Simulation summary

Task: estimate the PBEsol+D3(BJ) result for Al3Ga3B2Sb8 (space group R3m, #160) (remark: doubtful: it includes the strain energy of another functional's geometry).
Answer: ΔHf 0.2 eV atom⁻¹

Task: estimate the HSE06 result for AuRbC2 (space group P4/mmm, #123).
Answer: ΔHf 0.2 eV atom⁻¹

Task: estimate the rVV10 result for SnPt3S8 (space group C2/m).
Answer: ΔHf -0.5 eV atom⁻¹

Task: estimate the rMS-RPBEl result for Al3As2N (space group Cmc21, #36) (remark: doubtful: it includes the strain energy of another functional's geometry).
Answer: ΔHf -0.6 eV atom⁻¹